With WC, we obtain for orthorhombic Al2NP [Pmc21] an energy of formation of -0.95 eV/atom.